Calculated properties

According to BEEF-vdW, a magnesium-on-indium substitution (Mg_In) in AlInZnZr (space group Pmmm, orthorhombic) (substitution level 1/8) has an electronic DOS in a window of about ±0.4 eV centered on the Fermi energy of 0.288 states/eV per atom.
According to HSE06, Al₅HfIr (space group P4/mmm, tetragonal) has an electronic DOS in a window of about ±0.4 eV centered on the Fermi energy of 0.262 states/eV per atom.
According to r2SCAN, Zn substituting for Mn in MnCo2Ge (space group Fm-3m) (1 in 8) has an electronic DOS in a window of about ±0.4 eV centered on the Fermi energy of 0.466 states/eV per atom, a spin polarization around the Fermi energy of 28.62 %, a total spin moment per cell of 35.86 μ_B and a largest on-site spin moment of 3.266 μ_B.
At the r2SCAN level, BaO₆OsSn (space group C2, monoclinic) shows an electronic DOS in a window of about ±0.4 eV centered on the Fermi energy of 0.678 states/eV per atom.
According to PBEsol, InPd₂Zr₃ (space group P4/mmm, tetragonal) has an electronic DOS in a window of about ±0.4 eV centered on the Fermi energy of 0.890 states/eV per atom.
According to SOGGA11, a neutral palladium antisite on the scandium site (Pd_Sc) (site 1 of 2) in NbPd₁₂Sc₃ (space group P4/mmm, tetragonal) (supercell of 32 atoms) has an electronic DOS in a window of about ±0.4 eV centered on the Fermi energy of 0.566 states/eV per atom.
According to optB88-vdW, a molybdenum-on-hafnium substitution (Mo_Hf) in Al₃Hf₂Ni (space group P6₃/mmc, hexagonal) (substitution level 1/12) has an electronic DOS in a window of about ±0.4 eV centered on the Fermi energy of 0.778 states/eV per atom.
At the HSE06 level, a neutral hydrogen interstitial (Hᵢ) in Ba₂CuGa₃Ge₄ (space group P-4m2, tetragonal) (supercell of 30 atoms) shows an electronic DOS in a window of about ±0.4 eV centered on the Fermi energy of 0.238 states/eV per atom.
At the r2SCAN+SOC level, Mo substituting for W in NbWCr2 (space group P4/mmm) (1 in 8) shows an electronic DOS in a window of about ±0.4 eV centered on the Fermi energy of 0.618 states/eV per atom.
According to HSE06, a neutral scandium antisite on the aluminum site (Sc_Al) (site 1 of 2) in AgAl₃Sc₄ (space group Pmmm, orthorhombic) (supercell of 32 atoms) has an electronic DOS in a window of about ±0.4 eV centered on the Fermi energy of 0.589 states/eV per atom.
According to LAK, In₂NNi₆ (space group Fm-3m, cubic) has an electronic DOS in a window of about ±0.4 eV centered on the Fermi energy of 0.558 states/eV per atom.
At the r2SCAN level, a neutral indium antisite on the tantalum site (In_Ta) in InNi₆Ta (space group P4/mmm, tetragonal) (supercell of 32 atoms) shows an electronic DOS in a window of about ±0.4 eV centered on the Fermi energy of 0.726 states/eV per atom.
According to PBEsol, a lutetium-on-uranium substitution (Lu_U) in Ni₄UZn (space group F-43m, cubic) (substitution level 1/4) has an electronic DOS in a window of about ±0.4 eV centered on the Fermi energy of 1.043 states/eV per atom.
At the PBEsol level, N₄NbVZr₂ (space group P1, triclinic) shows an electronic DOS in a window of about ±0.4 eV centered on the Fermi energy of 0.336 states/eV per atom.
At the MS-PBEl level, Rh₃Ti₅ (space group P6₃/mcm, hexagonal) shows an electronic DOS in a window of about ±0.4 eV centered on the Fermi energy of 1.081 states/eV per atom.
At the HSE12s level, AlCLaY₂ (space group P4/mmm, tetragonal) shows an electronic DOS in a window of about ±0.4 eV centered on the Fermi energy of 0.347 states/eV per atom.
At the PBEsol+SOC level, a palladium-on-nickel substitution (Pd_Ni) (next to 2 Au and 10 Ni) in AuNi₈ (space group I4/mmm, tetragonal) (x_Pd = 12.5%) shows an electronic DOS in a window of about ±0.4 eV centered on the Fermi energy of 1.515 states/eV per atom, a total spin moment per cell of 4.62 μ_B, a largest on-site spin moment of 0.653 μ_B and a largest orbital moment magnitude on any atom of 0.057 μ_B.
At the PBEsol level, a neutral vacant niobium site (Vac_Nb) in Al₅Co₄Nb (space group P4/mmm, tetragonal) (supercell of 40 atoms) shows an electronic DOS in a window of about ±0.4 eV centered on the Fermi energy of 0.495 states/eV per atom.
According to HSE06, Hf9Zr3N5F (space group P1) (far pair) has an electronic DOS in a window of about ±0.4 eV centered on the Fermi energy of 0.391 states/eV per atom.
According to r2SCAN, A15 SbTi₃ has an electronic DOS in a window of about ±0.4 eV centered on the Fermi energy of 1.403 states/eV per atom.
At the rev-vdW-DF2 level, P substituting for C (site 4 of 4) in Ta4V3C7 (space group R-3m) (14.3% P) shows an electronic DOS in a window of about ±0.4 eV centered on the Fermi energy of 0.502 states/eV per atom.
According to r2SCAN, the (100) facet of Rh₂Sb (space group Pnma, orthorhombic) (d_slab = 11.4 Å) has an electronic DOS in a window of about ±0.4 eV centered on the Fermi energy of 0.792 states/eV per atom.
At the PBEsol level, a neutral vacant copper site (Vac_Cu) in Al₃CuY₃ (space group P-1, triclinic) (supercell of 28 atoms) shows an electronic DOS in a window of about ±0.4 eV centered on the Fermi energy of 0.936 states/eV per atom.
According to OFR2, Lu₅OSi₃ (space group Fmmm, orthorhombic) has an electronic DOS in a window of about ±0.4 eV centered on the Fermi energy of 0.579 states/eV per atom.
At the PBEsol level, a neutral Sr-on-Cu antisite (site 2 of 2) in SrCu3O4 (space group Cmmm) (32-atom cell) shows an electronic DOS in a window of about ±0.4 eV centered on the Fermi energy of 0.303 states/eV per atom, a spin polarization around the Fermi energy of 0.70 %, a total spin moment per cell of 0.981 μ_B and a largest on-site spin moment of 0.433 μ_B.
According to HSE06, Ru substituting for Ir in IrAl6Si2 (space group P31m) (1 in 6) (remark: doubtful) has an electronic DOS in a window of about ±0.4 eV centered on the Fermi energy of 0.201 states/eV per atom.
At the HSE06 level, PbAgBi (space group Cmc21) shows an electronic DOS in a window of about ±0.4 eV centered on the Fermi energy of 0.262 states/eV per atom.
At the r2SCAN+SOC level, a neutral vacant silver site (Vac_Ag) (site 3 of 6) in Ag₁₅BiIn₄ (space group P4/mmm, tetragonal) (supercell of 40 atoms) shows an electronic DOS in a window of about ±0.4 eV centered on the Fermi energy of 0.306 states/eV per atom.
According to HSE06, Hf4Zr12AsP15 (space group I4/mmm) has an electronic DOS in a window of about ±0.4 eV centered on the Fermi energy of 0.373 states/eV per atom.
At the HSE06 level, N₃Ti₄ (space group Cmmm, orthorhombic) shows an electronic DOS in a window of about ±0.4 eV centered on the Fermi energy of 0.388 states/eV per atom.
At the vdW-DF-cx level, a neutral vacant sodium site (Vac_Na) (6-fold site) in Ba₆NNa₁₆ (space group Im-3m, cubic) (supercell of 46 atoms) shows an electronic DOS in a window of about ±0.4 eV centered on the Fermi energy of 0.759 states/eV per atom.
According to BEEF-vdW, Ag substituting for Ru in RuZnSn4 (space group I4/mcm) (1 in 4) has an electronic DOS in a window of about ±0.4 eV centered on the Fermi energy of 0.432 states/eV per atom.